{"compound": "elementary step cyclo[C(CH2CH3)(SiI3)CHCHCHCH]* ⟶ cyclo[C(CH2CH3)(SiI2)CHCHCHCH]* + I* on the Ru/Si-terminated (110) facet of RuSi in the CsCl structure", "method": "harmonic transition-state theory on optB88-vdW//rev-vdW-DF2", "remark": "the same calculation in rev-vdW-DF2 missed its lab check on barriers", "log10(k1/s⁻¹), forward step, T = 200 °C": 8.9, "log10(k1/s⁻¹), forward step, T = 300 °C": 9.5, "log10(k1/s⁻¹), forward step, T = 400 °C": 10.0, "log10 kb (s⁻¹ per site, unit coverages) at 300 °C": -7.8, "common logarithm of the reaction probability per molecule striking the surface from the gas at 300 °C": 0.0}
{"compound": "CH2CHC(O)CHCCHC/Ni(111)", "method": "r²SCAN+rVV10//rev-vdW-DF2", "remark": "the same calculation in rev-vdW-DF2 missed its lab check", "E_form (ref. CH4(g), H2O(g), H2(g)) [eV]": 8.55}
{"compound": "low-density a-InGaZnO4 (ρ = 5.24 g/cm³)", "system": "Ga atom (bonded to 4 O; 3.85 Å from the defect) at an O vacancy holding one H (charge +1; as H on metal; the missing O was bonded to 2 Ga and 2 Zn; nearest metals Ga at 1.8 Å, Ga at 1.9 Å, Zn at 2.6 Å, Zn at 3.3 Å and Zn at 3.6 Å)", "method": "r2SCAN", "remark": "not checked against measurements; a learned potential made the glass; without the cell's charged background, about 0.2 eV higher per unit of positive charge; with the core hole its sign may differ", "initial-state Ga 1s core-level shift (CLS) from the mean Ga binding energy in the defect-free film [eV]": 0.16, "initial-state chemical shift of the Ga 1s XPS binding energy from the same atom's defect-free value [eV]": 0.09}
{"compound": "α-Al2O3(0001) with no adsorbates", "system": "reaction CCTBA → CO* + C11H10Co2O5* (dissociative adsorption), cell cross-section 1.37 nm² parallel to the surface", "method": "RPBE//r²SCAN+rVV10", "remark": "not checked against measurements", "E(product) − E(separated reactants) [eV]": 2.52, "energy of the product at the best site found, relative to the separated reactants [eV]": 1.40}
{"compound": "Si", "space_group": "Fd-3m", "system": "in tension along [100], other stresses relaxed", "method": "PBEsol", "remark": "not checked against measurements", "ε_eng at peak tensile stress [%]": 25}
{"compound": "O vacancy with added H near the amorphous HfO2/amorphous InGa3Zn2O8 interface", "system": "at a depth of 1.4 Å in amorphous InGa3Zn2O8 from interface 1", "method": "HSE06", "remark": "one site in one model; a metastable level; the glass itself may hold the carrier; the passivant doesn't stay bonded at the defect; includes a wider rearrangement of the stack; this method missed its lab check", "ε(+2/+1) − E_VBM, a-InGa3Zn2O8 [eV]": 2.25}
{"compound": "α-quartz SiO2", "space_group": "P3221", "system": "Va_Si-Zr_Si associate, charge -1, spin 1/2, about C1 symmetry, nucleus: Si with 4 O at 1.59 to 1.71 Å, 2.43 Å from the atom with the most spin", "method": "HSE06", "remark": "the isotropic part lacks core polarization", "²⁹Si HFC Axx (principal value of smallest magnitude) [MHz]": 8.99, "²⁹Si A-tensor principal component of second-largest magnitude [MHz]": 10.1, "silicon-29 hyperfine interaction along the principal axis of strongest coupling [MHz]": 11.2}
{"compound": "TiO2 in the anatase structure with Ti-site substitution of 4 Si per 8 f.u.", "system": "one quasi-random realization, no residual stress", "method": "LDA", "remark": "the same calculation in r2SCAN+rVV10 missed its lab check; these methods wrongly put other TiO2 phases below rutile", "relative phase energy E − E(rutile) [meV per formula unit]": 51.3}
{"compound": "amorphous HfO2 with a surface F density of 6.7 nm⁻²", "system": "reaction MoF6 → MoF5* + F* (with one of the surface's O pulled off it and onto the Mo in the product's settled form), cell footprint 1.19 nm²", "method": "rev-vdW-DF2//r²SCAN+rVV10", "remark": "r2SCAN+rVV10 missed its lab check on barriers; one patch of a glass that a learned potential made; the slab has a lower form", "TS energy relative to separated reactants [eV]": -1.01}
{"compound": "I/Cu(110) with 2.8 I atoms nm⁻² adsorbed on the originally clean surface", "system": "reaction 1/2 I2(g) → I(surface), simulation cell with a 0.72 nm² cross-section parallel to the surface", "method": "r²SCAN+rVV10", "remark": "this method missed its lab check", "average reaction energy from zero to this coverage [eV]": -2.31, "average reaction energy from 1.4 per nm² to this coverage [eV]": -2.36}
{"compound": "homogeneous gas reaction in which Pt(CH3)2 oxidatively adds CH3OH to afford PtH(CH3O)(CH3)2", "method": "ωB97M-V//ωB97X-D3(BJ)", "Eckart-barrier tunneling enhancement factor at the highest saddle point at 100 °C": 1.8, "Eckart-barrier tunneling enhancement factor at the highest saddle point at 200 °C": 1.4, "Eckart-barrier tunneling enhancement factor at the highest saddle point at 300 °C": 1.3, "Eckart-barrier tunneling enhancement factor at the highest saddle point at 400 °C": 1.2}
{"compound": "Σ55 (756)[11-2] symmetric tilt grain boundary in fcc Rh", "method": "r2SCAN", "remark": "not checked against measurements", "separation work [J m⁻²]": 3.67}
{"compound": "the reaction AlH(N(CH3)2)2* → AlH(N(CH3)2)* + N(CH3)2* on Al/Ni-terminated NiAl(110)", "method": "harmonic transition-state theory on r²SCAN+rVV10//rev-vdW-DF2", "remark": "the same calculation in rev-vdW-DF2 missed its lab check on barriers", "log10(k1/s⁻¹), forward step, T = 200 °C": 1.6, "log10(k1/s⁻¹), forward step, T = 300 °C": 3.8, "log10(k1/s⁻¹), forward step, T = 400 °C": 5.3, "log10 kb (s⁻¹ per site, unit coverages) at 300 °C": 10.6, "common logarithm of the reaction probability per molecule striking the surface from the gas at 300 °C": 0.0}
{"compound": "a-InGaO (In:Ga = 3:1)", "system": "O atom (bonded to 4 In; 2.58 Å from the defect) at interstitial H (charge -1; as H on metal; nearest metals In at 1.8 Å, In at 2.2 Å, In at 2.5 Å, In at 3.0 Å and In at 3.1 Å)", "method": "LAK on r²SCAN geometries", "remark": "such values missed their lab check; a learned potential made the glass; usually not the lowest form at this charge", "¹⁷O quadrupole coupling C_Q (eQV_zz/h) [MHz]": 2.95}
{"compound": "chd adsorbed on Si-terminated TiSi(210) (axes b < c < a)", "system": "chd: 1,3-cyclohexadiene", "method": "optB88-vdW//rev-vdW-DF2", "remark": "the same calculation in rev-vdW-DF2 missed its lab check on binding energies", "harmonic Gibbs free energy of adsorption at 10 Pa and 200 °C [eV]": 0.18, "harmonic Gibbs free energy of adsorption at 10 Pa and 300 °C [eV]": 0.46, "harmonic Gibbs free energy of adsorption at 10 Pa and 400 °C [eV]": 0.74}
{"compound": "H abstraction from adsorbed SiH3OC(CH3)(CHC(CH3)(O)), giving SiH2OC(CH3)(CHC(CH3)(O))* + H*, on Mo(110)", "method": "rev-vdW-DF2", "remark": "this method missed its lab check; a lower, chelated state may have been missed; it probably has a faster way to split", "forward activation barrier from the adsorbed reactant [eV]": 0.05}